First-principles data

Q: What does PBEsol give for ZrO2:(Y,Nb) in the polar Pca2₁ phase, on 6.25% and 6.25% of cation sites respectively ((001) film, -2% biaxial strain, Zr28Y2Nb2O64 SQS cell, homogeneous polarization switching via Pbcm with O crossing the cation planes) (remark: the same calculation in r2SCAN+rVV10 missed its lab check; real films switch at far lower fields)?
A: The intrinsic coercive field from the maximum slope of the switching path, forward is 14.9 MV/cm and the theoretical intrinsic coercivity from the steepest slope of the polarization-reversal path, backward is 14.8 MV/cm.

Task: estimate the r²SCAN+rVV10 result for polar orthorhombic (Pca21) ZrO2 with La on 6.25% of the cation sites and Nb on 6.25% of the cation sites (stress-free, one quasi-random Zr28La2Nb2O64 cell, uniform polarization reversal through the tetragonal structure) (remark: this method missed its lab check; probably an upper bound; real films switch at far lower fields).
Answer: intrinsic coercive field from the maximum slope of the switching path, forward 7.0 MV/cm and theoretical intrinsic coercivity from the steepest slope of the polarization-reversal path, backward 7.7 MV/cm

Q: What does LDA give for polar orthorhombic (Pca21) HfO2 with Mg on 3.12% of the cation sites and compensating vacancies on 1.56% of the O sites ((111) film, -2% biaxial strain, Hf31MgO63 SQS cell, homogeneous polarization switching via Pbcm with O crossing the cation planes) (remark: the same calculation in r2SCAN+rVV10 missed its lab check; real films switch at far lower fields)?
A: The intrinsic coercive field from the maximum slope of the switching path, forward is 19.7 MV/cm and the theoretical intrinsic coercivity from the steepest slope of the polarization-reversal path, backward is 18.1 MV/cm.

Q: What does r²SCAN+rVV10 give for Hf0.5Zr0.5O2 (polar orthorhombic, No. 29) doped with Ga on 3.12% of cation sites and F on 1.56% of anion sites (stress-free, one Zr16Hf15GaO63F SQS, homogeneous ferroelectric reversal, oxygen shifting across the cation planes via the Pbcm phase) (remark: this method missed its lab check; real films switch at far lower fields)?
A: The intrinsic coercive field from the maximum slope of the switching path, forward is 14.1 MV/cm and the theoretical intrinsic coercivity from the steepest slope of the polarization-reversal path, backward is 14.1 MV/cm.

Q: What does r²SCAN give for polar orthorhombic (Pca21) HfO2 with Bi on 12.5% of the cation sites and compensating vacancies on 3.12% of the O sites (stress-free, one quasi-random Hf28Bi4O62 cell, uniform polarization reversal with the polar and spacer layers swapping roles) (remark: the same calculation in r2SCAN+rVV10 missed its lab check; real films switch at far lower fields)?
A: The intrinsic coercive field from the maximum slope of the switching path, forward is 10.9 MV/cm and the theoretical intrinsic coercivity from the steepest slope of the polarization-reversal path, backward is 4.2 MV/cm.

Q: What does r²SCAN give for HfO2:(Al,Ta) in the polar Pca2₁ phase, on 6.25% and 6.25% of cation sites respectively (zero stress, single Hf28Al2Ta2O64 SQS cell, homogeneous polarization switching with polar and spacer layers interchanged) (remark: the same calculation in r2SCAN+rVV10 missed its lab check; real films switch at far lower fields)?
A: The intrinsic coercive field from the maximum slope of the switching path, forward is 15.9 MV/cm and the theoretical intrinsic coercivity from the steepest slope of the polarization-reversal path, backward is 15.7 MV/cm.

Task: estimate the r²SCAN result for Lu-doped wurtzite AlN with Lu on 8.33% of cation sites ((0001) epitaxial film, biaxial strain of -2%, alloy modelled by one Al44Lu4N48 SQS, spatially uniform P reversal passing through hexagonal BN-like layers) (remark: the same calculation in r2SCAN+rVV10 missed its lab check; real films switch at far lower fields).
Answer: intrinsic coercive field from the maximum slope of the switching path, forward 44.7 MV/cm and theoretical intrinsic coercivity from the steepest slope of the polarization-reversal path, backward 44.7 MV/cm

Q: What does LDA give for Hf0.5Zr0.5O2:(Sc,Ta) in the polar Pca2₁ phase, on 12.5% and 12.5% of cation sites respectively (stress-free, one Hf12Zr12Sc4Ta4O64 SQS, homogeneous ferroelectric reversal, oxygen shifting across the cation planes via the Pbcm phase) (remark: the same calculation in r2SCAN+rVV10 missed its lab check; real films switch at far lower fields)?
A: The intrinsic coercive field from the maximum slope of the switching path, forward is 17.8 MV/cm and the theoretical intrinsic coercivity from the steepest slope of the polarization-reversal path, backward is 17.0 MV/cm.

Task: estimate the r²SCAN+rVV10 result for wurtzite-type GaN with calcium substituted on 4.17% and silicon on 4.17% of the cation sites (stress-free, single Ga44Ca2Si2N48 special quasirandom structure, collective polarization reversal through the hexagonal-BN-like intermediate) (remark: this method missed its lab check; real films switch at far lower fields).
Answer: intrinsic coercive field from the maximum slope of the switching path, forward 42.7 MV/cm and theoretical intrinsic coercivity from the steepest slope of the polarization-reversal path, backward 43.0 MV/cm

Q: What does r²SCAN+rVV10 give for polar orthorhombic (Pca21) ZrO2 with Ge on 6.25% of the cation sites, with the dopants filling adjacent cation planes in turn, normal to the polar phase's b axis (stress-free, Zr30Ge2O64 cell, uniform polarization reversal through the tetragonal structure) (remark: this method missed its lab check; the path passes a structure below both polar states; real films switch at far lower fields)?
A: The intrinsic coercive field from the maximum slope of the switching path, forward is 10.6 MV/cm and the theoretical intrinsic coercivity from the steepest slope of the polarization-reversal path, backward is 10.5 MV/cm.

Task: estimate the LDA result for Mo-doped polar orthorhombic (Pca2_1) ZrO2 with Mo on 6.25% of the cation sites and compensating vacancies on 3.12% of the cation sites (stress-free, one Zr29Mo2O64 SQS, homogeneous ferroelectric reversal, oxygen shifting across the cation planes via the Pbcm phase) (remark: the same calculation in r2SCAN+rVV10 missed its lab check; real films switch at far lower fields).
Answer: intrinsic coercive field from the maximum slope of the switching path, forward 16.1 MV/cm and theoretical intrinsic coercivity from the steepest slope of the polarization-reversal path, backward 19.1 MV/cm

Task: estimate the r²SCAN+rVV10 result for polar orthorhombic (Pca21) Hf0.5Zr0.5O2 with Ti on 6.25% of the cation sites ((111) film at +1% biaxial strain, one quasi-random Hf15Zr15Ti2O64 cell, uniform polarization reversal with the polar and spacer layers swapping roles) (remark: this method missed its lab check; another path to the same state is lower; real films switch at far lower fields).
Answer: intrinsic coercive field from the maximum slope of the switching path, forward 11.6 MV/cm and theoretical intrinsic coercivity from the steepest slope of the polarization-reversal path, backward 11.8 MV/cm

Task: estimate the r²SCAN+rVV10 result for wurtzite GaN with Mg on 33.3% of the cation sites and Nb on 16.7% of the cation sites (stress-free, one quasi-random Ga24Mg16Nb8N48 cell, uniform polarization reversal through the layered hexagonal structure) (remark: this method missed its lab check; real films switch at far lower fields).
Answer: intrinsic coercive field from the maximum slope of the switching path, forward 12.6 MV/cm and theoretical intrinsic coercivity from the steepest slope of the polarization-reversal path, backward 15.0 MV/cm

Q: What does r²SCAN+rVV10 give for La-doped wurtzite AlN with La on 8.33% of cation sites ((0001) epitaxial film, biaxial strain of -1%, alloy modelled by one Al44La4N48 SQS, spatially uniform P reversal passing through hexagonal BN-like layers) (remark: this method missed its lab check; real films switch at far lower fields)?
A: The intrinsic coercive field from the maximum slope of the switching path, forward is 43.6 MV/cm and the theoretical intrinsic coercivity from the steepest slope of the polarization-reversal path, backward is 42.2 MV/cm.

Q: What does r²SCAN+rVV10 give for polar orthorhombic (Pca21) ZrO2 with Cd on 3.12% of the cation sites and compensating vacancies on 1.56% of the O sites (zero stress, single Zr31CdO63 SQS cell, homogeneous polarization switching with polar and spacer layers interchanged) (remark: this method missed its lab check; real films switch at far lower fields)?
A: The intrinsic coercive field from the maximum slope of the switching path, forward is 8.8 MV/cm and the theoretical intrinsic coercivity from the steepest slope of the polarization-reversal path, backward is 7.8 MV/cm.

Q: What does r²SCAN give for wurtzite-type GaN with magnesium substituted on 4.17% and titanium on 4.17% of the cation sites (stress-free, single Ga44Mg2Ti2N48 special quasirandom structure, collective polarization reversal through the hexagonal-BN-like intermediate) (remark: the same calculation in r2SCAN+rVV10 missed its lab check; real films switch at far lower fields)?
A: The intrinsic coercive field from the maximum slope of the switching path, forward is 37.1 MV/cm and the theoretical intrinsic coercivity from the steepest slope of the polarization-reversal path, backward is 36.6 MV/cm.

Q: What does PBEsol give for Gd-doped wurtzite Al0.67Sc0.33N with Gd on 4.17% of cation sites (stress-free, single Al30Sc16Gd2N48 special quasirandom structure, collective polarization reversal through the hexagonal-BN-like intermediate) (remark: the same calculation in r2SCAN+rVV10 missed its lab check; real films switch at far lower fields)?
A: The intrinsic coercive field from the maximum slope of the switching path, forward is 9.3 MV/cm and the theoretical intrinsic coercivity from the steepest slope of the polarization-reversal path, backward is 10.0 MV/cm.

Task: estimate the LDA result for polar orthorhombic (Pca21) HfO2 with Ca on 3.12% of the cation sites and compensating vacancies on 1.56% of the O sites ((001) film, +1% biaxial strain, Hf31CaO63 SQS cell, homogeneous polarization switching via Pbcm with O crossing the cation planes) (remark: the same calculation in r2SCAN+rVV10 missed its lab check; real films switch at far lower fields).
Answer: intrinsic coercive field from the maximum slope of the switching path, forward 18.6 MV/cm and theoretical intrinsic coercivity from the steepest slope of the polarization-reversal path, backward 18.6 MV/cm

Task: estimate the r²SCAN+rVV10 result for polar orthorhombic Hf0.5Zr0.5O2 with Si substituting for 6.25% of the cations ((111) film, -2% biaxial strain, Hf15Zr15Si2O64 SQS cell, homogeneous polarization switching via the tetragonal phase) (remark: this method missed its lab check; the path passes a structure below both polar states; the tetragonal structure is distorted; real films switch at far lower fields).
Answer: intrinsic coercive field from the maximum slope of the switching path, forward 17.9 MV/cm and theoretical intrinsic coercivity from the steepest slope of the polarization-reversal path, backward 11.7 MV/cm

Task: estimate the r²SCAN+rVV10 result for wurtzite Al0.75Sc0.25N doped with Mg on 12.5% of cation sites and charge-compensated by vacancies on 4.17% of the N sites (stress-free, single Al30Sc12Mg6N46 special quasirandom structure, collective polarization reversal through the hexagonal-BN-like intermediate) (remark: this method missed its lab check; real films switch at far lower fields).
Answer: intrinsic coercive field from the maximum slope of the switching path, forward 12.8 MV/cm and theoretical intrinsic coercivity from the steepest slope of the polarization-reversal path, backward 5.1 MV/cm

Task: estimate the LDA result for Gd-doped wurtzite Al0.67Sc0.33N with Gd on 12.5% of cation sites (stress-free, single Al26Sc16Gd6N48 special quasirandom structure, collective polarization reversal through the hexagonal-BN-like intermediate) (remark: the same calculation in r2SCAN+rVV10 missed its lab check; real films switch at far lower fields).
Answer: intrinsic coercive field from the maximum slope of the switching path, forward 10.2 MV/cm and theoretical intrinsic coercivity from the steepest slope of the polarization-reversal path, backward 9.4 MV/cm

Q: What does r²SCAN give for polar orthorhombic ZrO2 with Ce substituting for 6.25% of the cations ((111) film, +3% biaxial strain, Zr30Ce2O64 SQS cell, homogeneous polarization switching via the tetragonal phase) (remark: the same calculation in r2SCAN+rVV10 missed its lab check; probably an upper bound; the tetragonal structure is distorted; real films switch at far lower fields)?
A: The intrinsic coercive field from the maximum slope of the switching path, forward is 2.4 MV/cm and the theoretical intrinsic coercivity from the steepest slope of the polarization-reversal path, backward is 2.0 MV/cm.

Q: What does r²SCAN+rVV10 give for HfO2:(Lu,Ta) in the polar Pca2₁ phase, on 3.12% and 3.12% of cation sites respectively (stress-free, one Hf30LuTaO64 SQS, homogeneous ferroelectric reversal, oxygen shifting across the cation planes via the Pbcm phase) (remark: this method missed its lab check; real films switch at far lower fields)?
A: The intrinsic coercive field from the maximum slope of the switching path, forward is 18.5 MV/cm and the theoretical intrinsic coercivity from the steepest slope of the polarization-reversal path, backward is 18.8 MV/cm.

Q: What does PBEsol give for wurtzite AlN with Sc on 33.3% of the cation sites, with the dopants confined to every second basal plane (stress-free, Al32Sc16N48 cell, uniform polarization reversal through the layered hexagonal structure) (remark: the same calculation in r2SCAN+rVV10 missed its lab check; real films switch at far lower fields)?
A: The intrinsic coercive field from the maximum slope of the switching path, forward is 12.4 MV/cm and the theoretical intrinsic coercivity from the steepest slope of the polarization-reversal path, backward is 12.5 MV/cm.

Task: estimate the LDA result for Hf0.5Zr0.5O2:(Ga,Ta) in the polar Pca2₁ phase, on 6.25% and 6.25% of cation sites respectively (stress-free, one Hf14Zr14Ga2Ta2O64 SQS, homogeneous ferroelectric reversal, oxygen shifting across the cation planes via the Pbcm phase) (remark: the same calculation in r2SCAN+rVV10 missed its lab check; real films switch at far lower fields).
Answer: intrinsic coercive field from the maximum slope of the switching path, forward 14.8 MV/cm and theoretical intrinsic coercivity from the steepest slope of the polarization-reversal path, backward 13.8 MV/cm

Task: estimate the LDA result for polar orthorhombic (Pca21) HfO2 with Ca on 3.12% of the cation sites and compensating vacancies on 1.56% of the O sites (stress-free, one Hf31CaO63 SQS, homogeneous ferroelectric reversal along the tetragonal-mediated path) (remark: the same calculation in r2SCAN+rVV10 missed its lab check; real films switch at far lower fields).
Answer: intrinsic coercive field from the maximum slope of the switching path, forward 13.8 MV/cm and theoretical intrinsic coercivity from the steepest slope of the polarization-reversal path, backward 12.3 MV/cm

Task: estimate the r²SCAN+rVV10 result for polar orthorhombic (Pca21) HfO2 with Lu on 6.25% of the cation sites and compensating vacancies on 1.56% of the O sites (stress-free, one quasi-random Hf30Lu2O63 cell, uniform polarization reversal with oxygen crossing the cation planes, through Pbcm) (remark: this method missed its lab check; real films switch at far lower fields).
Answer: intrinsic coercive field from the maximum slope of the switching path, forward 18.9 MV/cm and theoretical intrinsic coercivity from the steepest slope of the polarization-reversal path, backward 17.8 MV/cm

Task: estimate the PBEsol result for polar orthorhombic (Pca21) ZrO2 with Y on 6.25% of the cation sites and Ta on 6.25% of the cation sites ((001) film at 0% biaxial strain, one quasi-random Zr28Y2Ta2O64 cell, uniform polarization reversal with oxygen crossing the cation planes, through Pbcm) (remark: the same calculation in r2SCAN+rVV10 missed its lab check; real films switch at far lower fields).
Answer: intrinsic coercive field from the maximum slope of the switching path, forward 14.9 MV/cm and theoretical intrinsic coercivity from the steepest slope of the polarization-reversal path, backward 15.1 MV/cm

Task: estimate the r²SCAN+rVV10 result for B-doped wurtzite AlN with B on 4.17% of cation sites ((0001) epitaxial film, biaxial strain of -3%, alloy modelled by one Al46B2N48 SQS, spatially uniform P reversal passing through hexagonal BN-like layers) (remark: this method missed its lab check; real films switch at far lower fields).
Answer: intrinsic coercive field from the maximum slope of the switching path, forward 53.6 MV/cm and theoretical intrinsic coercivity from the steepest slope of the polarization-reversal path, backward 53.6 MV/cm

Q: What does r²SCAN+rVV10 give for wurtzite Al0.83Sc0.17N with Y on 16.7% of the cation sites (stress-free, one quasi-random Al32Sc8Y8N48 cell, uniform polarization reversal through the layered hexagonal structure) (remark: this method missed its lab check; real films switch at far lower fields)?
A: The intrinsic coercive field from the maximum slope of the switching path, forward is 18.2 MV/cm and the theoretical intrinsic coercivity from the steepest slope of the polarization-reversal path, backward is 20.6 MV/cm.

Task: estimate the LDA result for polar orthorhombic (Pca21) ZrO2 with Sc on 6.25% of the cation sites and compensating vacancies on 1.56% of the O sites (zero stress, single Zr30Sc2O63 SQS cell, homogeneous polarization switching with polar and spacer layers interchanged) (remark: the same calculation in r2SCAN+rVV10 missed its lab check; real films switch at far lower fields).
Answer: intrinsic coercive field from the maximum slope of the switching path, forward 9.6 MV/cm and theoretical intrinsic coercivity from the steepest slope of the polarization-reversal path, backward 7.8 MV/cm

Q: What does r²SCAN give for polar orthorhombic Hf0.5Zr0.5O2 with Ti substituting for 3.12% of the cations (stress-free, one Zr16Hf15TiO64 SQS, homogeneous ferroelectric reversal along the tetragonal-mediated path) (remark: the same calculation in r2SCAN+rVV10 missed its lab check; real films switch at far lower fields)?
A: The intrinsic coercive field from the maximum slope of the switching path, forward is 13.3 MV/cm and the theoretical intrinsic coercivity from the steepest slope of the polarization-reversal path, backward is 12.7 MV/cm.